- Si-C scission in SiF₃-C₆H₅ by H₃O⁺-mediated hydrolysis in water, modelling a low-k film before or after plasma exposure, microsolvated by 3 extra waters, 1 mol/L etchant, associative route: PBE0-D3(BJ)/SMD//B3LYP-D4 (remark: this method missed its lab check; probably too high, as the hydronium must stay beside the bond) Δ‡G at 25 °C (greatest increase from the reactants or any preceding local minimum) 141.1 kJ mol⁻¹, log₁₀(k_TST/s⁻¹) per bond (25 °C, [etchant] = 1 M) -11.9
- Si-H scission by HF (aq., Si(SiH₃)₃-H cluster for Si), extra explicit waters: 2, etchant: 1 M, mechanism: direct (no adduct), path: alternative to the lowest found: ωB97M-V/C-PCM//B3LYP-D4 (remark: this method missed its lab check) Δ‡G at 25 °C (greatest increase from the reactants or any preceding local minimum) 168.0 kJ mol⁻¹
- aqueous-phase scission of the germanium–oxygen bond in Ge(OH)₃-OGe(OH)₃ (a molecular model for GeO₂) by the OH⁻ ion, microsolvated by 4 extra waters, 1 mol/L etchant, associative route: ωB97M-V/SMD//B3LYP-D4 (remark: this method missed its lab check) Δ‡G at 25 °C (greatest increase from the reactants or any preceding local minimum) 35.4 kJ mol⁻¹, log₁₀(k_TST/s⁻¹) per bond (25 °C, [etchant] = 1 M) 6.6
- the aqueous cleavage of the P-O bond of PO(OH)2-OPO(OH)2 (a cluster model of phosphosilicate glass) by H3PO4, 3 further explicit waters, etchant at 1 mol/L, an alternative to the lowest path found, associative path: PBE0-D3(BJ)/SMD//B3LYP-D4 (remark: this method missed its lab check) Δ‡G at 25 °C (greatest increase from the reactants or any preceding local minimum) 115.4 kJ mol⁻¹
- attack of the HO₂⁻ anion on the Si-N bond of the silicon nitride model cluster Si(NH₂)(OH)₂-NH₂ in aqueous solution, cleaving it with the O-O bond of the anion preserved, microsolvated by 3 extra waters, 1 mol/L etchant, associative route: DLPNO-CCSD(T)/CBS//B3LYP-D4 plus ωB97M-V/SMD solvation (remark: this method missed its lab check; ωB97M-V's Si-N barriers are far below those from measured etch rates) Δ‡G at 25 °C (greatest increase from the reactants or any preceding local minimum) 33.8 kJ mol⁻¹, log₁₀(k_TST/s⁻¹) per bond (25 °C, [etchant] = 1 M) 6.9
- the aqueous cleavage of the Ge-O bond of Ge(GeH3)(OH)2-OGeH3 (a cluster model of germanium's native oxide) by HF with H3O⁺, 3 further explicit waters, etchant at 1 mol/L, its parts already together, an alternative to the lowest path found, associative path: ωB97M-V/SMD//B3LYP-D4 (remark: this method missed its lab check) Δ‡G at 25 °C (greatest increase from the reactants or any preceding local minimum) 23.5 kJ mol⁻¹
- solution-phase (water) oxidation of the Si-C bond of Si(OSiH₃)(OH)₂-CH₃, a low-k organosilicate cluster model, by HO₂⁻, 1 M etchant, +3 explicit H2O, multi-step oxidation: ωB97M-V/SMD//B3LYP-D4 (remark: this method missed its lab check; probably too high, as this functional overestimates saddles with a long O-O bond) Δ‡G at 25 °C (greatest increase from the reactants or any preceding local minimum) 130.4 kJ mol⁻¹, log₁₀(k_TST/s⁻¹) per bond (25 °C, [etchant] = 1 M) -10.1, common logarithm of the per-bond second-order rate constant k_2 in L mol⁻¹ s⁻¹ (Eyring theory, 25 °C, infinite dilution) -8.1
- aqueous-phase scission of the silicon–oxygen bond in SiF₃-OSi(OH)₃ (a molecular model for SiO₂) by the OH⁻ ion, 1 further explicit water, etchant at 1 mol/L, a second alternative to the lowest path found, associative path: ωB97M-V/SMD//B3LYP-D4 (remark: this method missed its lab check; with so few waters the barrier may be far off) Δ‡G at 25 °C (greatest increase from the reactants or any preceding local minimum) 98.9 kJ mol⁻¹
- aqueous scission of the silicon–nitrogen bond in Si(OH)₃-NHSi(CH₃)₃ (a molecular model for SiCN) by HF in the presence of H₃O⁺, associative mechanism, 3 additional explicit waters, preformed etchant complex at 1 mol/L: PBE0-D3(BJ)/SMD//B3LYP-D4 (remark: this method missed its lab check; ωB97M-V's Si-N barriers are far below those from measured etch rates) Δ‡G at 25 °C (greatest increase from the reactants or any preceding local minimum) 33.7 kJ mol⁻¹, lg(k/s⁻¹) per bond from Eyring theory at 25 °C and c(preassociated etchant) = 1 mol/L 6.9
- aqueous-phase H₃PO₄ attack that cleaves the Sc–O bond of the Sc-silicate model cluster Sc(OH)₂(H₂O)-OSi(OH)₃, microsolvated by 3 additional H2O, etchant at 1 M, associative route (new group binds the metal first), not the lowest identified: r²SCAN-D4/SMD//B3LYP-D4 (remark: this method missed its lab check; the metal has fewer neighbors than in many solids, so may react far more easily than its film; the metal may hold too few waters; ωB97M-V's barriers on metals are below measured ones; forms with a further bridge, which can be much lower, were left out) Δ‡G at 25 °C (greatest increase from the reactants or any preceding local minimum) 61.1 kJ mol⁻¹
- the aqueous cleavage of the Si-N bond of SiF3-NHSi(NH2)3 (a cluster model of silicon nitride) by OH⁻, 3 further explicit waters, etchant at 1 mol/L, an alternative to the lowest path found, associative path: ωB97M-V/C-PCM//B3LYP-D4 (remark: this method missed its lab check; ωB97M-V's Si-N barriers are far below those from measured etch rates) Δ‡G at 25 °C (greatest increase from the reactants or any preceding local minimum) 64.2 kJ mol⁻¹
- Zr–N bond cleavage in ZrF₃-NH₂ (a cluster model of an oxidized zirconium nitride surface) by HCl in aqueous solution, pathway with the new ligand coordinating to the metal first, 3 additional explicit waters, preformed etchant complex at 1 mol/L: r²SCAN-D4/SMD//B3LYP-D4 (remark: this method missed its lab check; the metal has fewer neighbors than in many solids, so may react far more easily than its film; the metal may hold too few waters; ωB97M-V's barriers on metals are below measured ones) Δ‡G at 25 °C (greatest increase from the reactants or any preceding local minimum) 46.7 kJ mol⁻¹, lg(k/s⁻¹) per bond from Eyring theory at 25 °C and c(preassociated etchant) = 1 mol/L 4.6
- the aqueous cleavage of the Si-H bond of Si(SiH3)3-H (a cluster model of silicon) by OH⁻, 6 further explicit waters, etchant at 1 mol/L, associative path: LC-ωPBE-D3(BJ)/SMD//B3LYP-D4 (remark: this method missed its lab check) Δ‡G at 25 °C (greatest increase from the reactants or any preceding local minimum) 86.1 kJ mol⁻¹, log₁₀(k_TST/s⁻¹) per bond (25 °C, [etchant] = 1 M) -2.3
- the aqueous cleavage of the Si-C bond of SiF3-CH=CH2 (a cluster model of a low-k film, as made or after a plasma) by HF, 3 further explicit waters, etchant at 1 mol/L, associative path: LC-ωPBE-D3(BJ)/SMD//B3LYP-D4 (remark: this method missed its lab check) Δ‡G at 25 °C (greatest increase from the reactants or any preceding local minimum) 108.2 kJ mol⁻¹, log₁₀(k_TST/s⁻¹) per bond (25 °C, [etchant] = 1 M) -6.2
- hydrolytic cleavage of the titanium–oxygen bond of the TiO₂ model compound Ti(OH)F₂-OTi(OH)₃ by H₃O⁺ in aqueous acid, 3 more waters included explicitly, 1 mol dm⁻³ etchant, proceeds by hydrolysis: ωB97M-V/SMD//B3LYP-D4 (remark: this method missed its lab check; the metal has fewer neighbors than in many solids, so may react far more easily than its film; the metal may hold too few waters; ωB97M-V's barriers on metals are below measured ones; forms with a further bridge, which can be much lower, were left out) Δ‡G at 25 °C (greatest increase from the reactants or any preceding local minimum) 47.0 kJ mol⁻¹, log₁₀(k_TST/s⁻¹) per bond (25 °C, [etchant] = 1 M) 4.6
- aqueous scission of the silicon–nitrogen bond in Si(CH₃)₂(NH₂)-NHSiH₃ (a molecular model for SiCN) by H₃PO₄ in the presence of H₃O⁺, 3 additional explicit water molecules, 1 M preassociated etchant, alternative associative pathway, not the lowest path found: LC-ωPBE-D3(BJ)/SMD//B3LYP-D4 (remark: this method missed its lab check; rough, as a constrained structure stands in for a saddle; ωB97M-V's Si-N barriers are far below those from measured etch rates) Δ‡G at 25 °C (greatest increase from the reactants or any preceding local minimum) 34.5 kJ mol⁻¹
- the aqueous cleavage of the Ga-N bond of Ga(NH2)2(NH3)-NHGa(NH2)2(NH3) (a cluster model of GaN) by H2O2 (keeping its O-O bond), 3 further explicit waters, etchant at 1 mol/L, an alternative to the lowest path found, a path on which the metal first binds the new group: PBE0-D3(BJ)/SMD//B3LYP-D4 (remark: this method missed its lab check; the metal has fewer neighbors than in many solids, so may react far more easily than its film; the metal may hold too few waters; ωB97M-V's barriers on metals are below measured ones; forms with a further bridge, which can be much lower, were left out) Δ‡G at 25 °C (greatest increase from the reactants or any preceding local minimum) 42.0 kJ mol⁻¹
- the aqueous cleavage of the W-O bond of WO2(OH)-OWO2OH (a cluster model of WO3) by HF2⁻, 2 further explicit waters, etchant at 1 mol/L, a path on which the metal first binds the new group: PBE0-D3(BJ)/SMD//B3LYP-D4 (remark: this method missed its lab check; rough, as its top isn't a saddle; the metal has fewer neighbors than in many solids, so may react far more easily than its film; the metal may hold too few waters; ωB97M-V's barriers on metals are below measured ones; forms with a further bridge, which can be much lower, were left out) Δ‡G at 25 °C (greatest increase from the reactants or any preceding local minimum) 34.4 kJ mol⁻¹, log₁₀(k_TST/s⁻¹) per bond (25 °C, [etchant] = 1 M) 6.8
- F⁻-induced cleavage of the Si-C bond of Si(OH)₃-C₆H₅ in water (cluster model of an as-deposited or plasma-treated low-k film), microsolvated by 3 extra waters, 1 mol/L etchant, associative route: LC-ωPBE-D3(BJ)/SMD//B3LYP-D4 (remark: this method missed its lab check) Δ‡G at 25 °C (greatest increase from the reactants or any preceding local minimum) 150.2 kJ mol⁻¹, log₁₀(k_TST/s⁻¹) per bond (25 °C, [etchant] = 1 M) -13.5
- reaction in water in which HF and H₃O⁺ jointly split the Zr–N bond of a ZrF₃-NH₂ cluster mimicking an oxidized zirconium nitride surface, pathway with the new ligand coordinating to the metal first, 3 additional explicit waters, preformed etchant complex at 1 mol/L: r²SCAN-D4/SMD//B3LYP-D4 (remark: this method missed its lab check; the metal has fewer neighbors than in many solids, so may react far more easily than its film; the metal may hold too few waters; ωB97M-V's barriers on metals are below measured ones) Δ‡G at 25 °C (greatest increase from the reactants or any preceding local minimum) 50.8 kJ mol⁻¹, lg(k/s⁻¹) per bond from Eyring theory at 25 °C and c(preassociated etchant) = 1 mol/L 3.9
- hydrolytic cleavage of the Si-C bond in aqueous Si(OH)₃-CH₃ (a cluster representing a low-k OSG dielectric), 2 further explicit waters, in pure water, an alternative to the lowest path found, dissociative path: ωB97M-V/C-PCM//B3LYP-D4 (remark: this method missed its lab check; rough, as a constrained structure stands in for a saddle) Δ‡G at 25 °C (greatest increase from the reactants or any preceding local minimum) 226.4 kJ mol⁻¹
- ZrF₃-NHZr(OH)₃ + H₂O₂ reaction (aq, Zr–N cleavage, O–O retained, cluster model of oxidized Zr nitride surface), explicit solvation by 3 further H2O, 1 mol dm⁻³ etchant, mechanism in which the metal first coordinates the new ligand: LC-ωPBE-D3(BJ)/SMD//B3LYP-D4 (remark: this method missed its lab check; the metal has fewer neighbors than in many solids, so may react far more easily than its film; the metal may hold too few waters; ωB97M-V's barriers on metals are below measured ones; forms with a further bridge, which can be much lower, were left out) Δ‡G at 25 °C (greatest increase from the reactants or any preceding local minimum) 68.6 kJ mol⁻¹, log₁₀(k_TST/s⁻¹) per bond (25 °C, [etchant] = 1 M) 0.8
- the aqueous cleavage of the Si-O bond of Si(CF3)(OH)2-OSiH3 (a cluster model of a low-k film or a silane's monolayer) by OH⁻, 3 further explicit waters, etchant at 1 mol/L, associative path: ωB97M-V/SMD//B3LYP-D4 (remark: this method missed its lab check) Δ‡G at 25 °C (greatest increase from the reactants or any preceding local minimum) 48.1 kJ mol⁻¹, log₁₀(k_TST/s⁻¹) per bond (25 °C, [etchant] = 1 M) 4.4
- aqueous cleavage of the Si-O bond of SiF2-O in the ring SiF2O(SiH2O) (a cluster model of strained SiO2) by F⁻, microsolvated by 3 extra waters, 1 mol/L etchant, associative route: ωB97M-V/SMD//B3LYP-D4 (remark: this method missed its lab check; rough, as its top isn't a saddle) Δ‡G at 25 °C (greatest increase from the reactants or any preceding local minimum) 33.8 kJ mol⁻¹, log₁₀(k_TST/s⁻¹) per bond (25 °C, [etchant] = 1 M) 6.9, common logarithm of the per-bond second-order rate constant k_2 in L mol⁻¹ s⁻¹ (Eyring theory, 25 °C, infinite dilution) 6.9